{"compound": "BaN8OSi6", "space_group": "Imm2", "system": "mobile electrons", "method": "HSE06 with spin–orbit coupling", "Seebeck coefficient at 600 K and a carrier concentration of 1e+18 cm⁻³ [uV/K]": -713, "Seebeck coefficient at 600 K and a carrier concentration of 1e+19 cm⁻³ [uV/K]": -515, "Seebeck coefficient at 600 K and a carrier concentration of 1e+20 cm⁻³ [uV/K]": -321, "Seebeck coefficient at 600 K and a carrier concentration of 1e+21 cm⁻³ [uV/K]": -145}
{"compound": "defect chalcopyrite ZnGa2Se4", "space_group": "I-4", "system": "electrons", "method": "HSE06 with spin–orbit coupling", "Seebeck coefficient at 600 K and a carrier concentration of 1e+18 cm⁻³ [uV/K]": -360, "Seebeck coefficient at 600 K and a carrier concentration of 1e+19 cm⁻³ [uV/K]": -176, "Seebeck coefficient at 600 K and a carrier concentration of 1e+20 cm⁻³ [uV/K]": -64}
{"compound": "ordered CdSnSb0.5P1.5", "space_group": "C2", "system": "valence-band holes", "method": "HSE06 with spin–orbit coupling", "Seebeck coefficient at 600 K and a carrier concentration of 1e+18 cm⁻³ [uV/K]": 562, "Seebeck coefficient at 600 K and a carrier concentration of 1e+19 cm⁻³ [uV/K]": 368, "Seebeck coefficient at 600 K and a carrier concentration of 1e+20 cm⁻³ [uV/K]": 197, "Seebeck coefficient at 600 K and a carrier concentration of 1e+21 cm⁻³ [uV/K]": 84}
{"compound": "CaO8Zn7", "space_group": "P3m1", "system": "mobile electrons", "method": "HSE06 with spin–orbit coupling", "Seebeck coefficient at 600 K and a carrier concentration of 1e+18 cm⁻³ [uV/K]": -417, "Seebeck coefficient at 600 K and a carrier concentration of 1e+19 cm⁻³ [uV/K]": -226, "Seebeck coefficient at 600 K and a carrier concentration of 1e+20 cm⁻³ [uV/K]": -77}
{"compound": "KLuS2", "space_group": "R-3m", "system": "holes", "method": "HSE06 with spin–orbit coupling", "Seebeck coefficient at 600 K and a carrier concentration of 1e+18 cm⁻³ [uV/K]": 609, "Seebeck coefficient at 600 K and a carrier concentration of 1e+19 cm⁻³ [uV/K]": 413, "Seebeck coefficient at 600 K and a carrier concentration of 1e+20 cm⁻³ [uV/K]": 230, "Seebeck coefficient at 600 K and a carrier concentration of 1e+21 cm⁻³ [uV/K]": 87}
{"compound": "Ca3MgO4", "space_group": "Pmmm", "system": "mobile electrons", "method": "r2SCAN with spin–orbit coupling", "Seebeck coefficient at 600 K and a carrier concentration of 1e+18 cm⁻³ [uV/K]": -580, "Seebeck coefficient at 600 K and a carrier concentration of 1e+19 cm⁻³ [uV/K]": -384, "Seebeck coefficient at 600 K and a carrier concentration of 1e+20 cm⁻³ [uV/K]": -205, "Seebeck coefficient at 600 K and a carrier concentration of 1e+21 cm⁻³ [uV/K]": -82}
{"compound": "Sr2OI2", "space_group": "Ibam", "system": "holes", "method": "r2SCAN with spin–orbit coupling", "Seebeck coefficient at 600 K and a carrier concentration of 1e+18 cm⁻³ [uV/K]": 682, "Seebeck coefficient at 600 K and a carrier concentration of 1e+19 cm⁻³ [uV/K]": 485, "Seebeck coefficient at 600 K and a carrier concentration of 1e+20 cm⁻³ [uV/K]": 295, "Seebeck coefficient at 600 K and a carrier concentration of 1e+21 cm⁻³ [uV/K]": 130}
{"compound": "As4Mg", "space_group": "P41212", "system": "mobile electrons", "method": "HSE06 with spin–orbit coupling", "Seebeck coefficient at 600 K and a carrier concentration of 1e+18 cm⁻³ [uV/K]": -656, "Seebeck coefficient at 600 K and a carrier concentration of 1e+19 cm⁻³ [uV/K]": -458, "Seebeck coefficient at 600 K and a carrier concentration of 1e+20 cm⁻³ [uV/K]": -262, "Seebeck coefficient at 600 K and a carrier concentration of 1e+21 cm⁻³ [uV/K]": -95}
{"compound": "C7H2Ag2O6", "space_group": "C2/c", "system": "valence-band holes", "method": "HSE06 with spin–orbit coupling", "Seebeck coefficient at 600 K and a carrier concentration of 1e+18 cm⁻³ [uV/K]": 685, "Seebeck coefficient at 600 K and a carrier concentration of 1e+19 cm⁻³ [uV/K]": 486, "Seebeck coefficient at 600 K and a carrier concentration of 1e+20 cm⁻³ [uV/K]": 291, "Seebeck coefficient at 600 K and a carrier concentration of 1e+21 cm⁻³ [uV/K]": 117}
{"compound": "MgP2Zn2", "space_group": "P-3m1", "system": "mobile electrons", "method": "r2SCAN with spin–orbit coupling", "remark": "The undoped crystal's own electrons and holes change the coefficient by 10 μV/K or more up to 10¹⁸ per cm³ at 900 K, and the second set's often at heavier doping and lower temperature too. Those values hang on the gap, and on giving electrons and holes the same relaxation time. r2SCAN usually makes a gap too narrow. HSE06 gives these bands a gap of 1.22 eV", "Seebeck coefficient at 600 K and a carrier concentration of 1e+18 cm⁻³ [uV/K]": -580, "Seebeck coefficient at 600 K and a carrier concentration of 1e+19 cm⁻³ [uV/K]": -384, "Seebeck coefficient at 600 K and a carrier concentration of 1e+20 cm⁻³ [uV/K]": -202, "Seebeck coefficient at 600 K and a carrier concentration of 1e+21 cm⁻³ [uV/K]": -76}
{"compound": "S2Se2Te3Y4", "space_group": "C2/m", "system": "valence-band holes", "method": "r2SCAN with spin–orbit coupling", "Seebeck coefficient at 600 K and a carrier concentration of 1e+18 cm⁻³ [uV/K]": 730, "Seebeck coefficient at 600 K and a carrier concentration of 1e+19 cm⁻³ [uV/K]": 531, "Seebeck coefficient at 600 K and a carrier concentration of 1e+20 cm⁻³ [uV/K]": 333, "Seebeck coefficient at 600 K and a carrier concentration of 1e+21 cm⁻³ [uV/K]": 135}
{"compound": "SrAuScSe3", "space_group": "P21/m", "system": "holes", "method": "r2SCAN with spin–orbit coupling", "remark": "The undoped crystal's own electrons and holes change the coefficient by 10 μV/K or more up to 10¹⁹ per cm³ at 300 K, up to 10²⁰ at 600 K and up to 10²⁰ at 900 K, and the second set's often at heavier doping and lower temperature too. Those values, of which some even have their sign reversed, hang on the gap, and on giving electrons and holes the same relaxation time. r2SCAN usually makes a gap too narrow. HSE06 gives these bands a gap of 0.50 eV", "Seebeck coefficient at 600 K and a carrier concentration of 1e+18 cm⁻³ [uV/K]": -7, "Seebeck coefficient at 600 K and a carrier concentration of 1e+19 cm⁻³ [uV/K]": 29, "Seebeck coefficient at 600 K and a carrier concentration of 1e+20 cm⁻³ [uV/K]": 134, "Seebeck coefficient at 600 K and a carrier concentration of 1e+21 cm⁻³ [uV/K]": 27}